Compound, Space group, Case, Method, Remark, Ionization potential [eV]
rhombohedral Sb₂Se₂Te, "R3m, rhombohedral", "isolated sheet, 3 layers thick", rev-vdW-DF2, doubtful, 5.7